Within r2SCAN+rVV10, Cs4RbBiNbO3 [Pca21] is found to have a volume of 39.2 Å³/atom.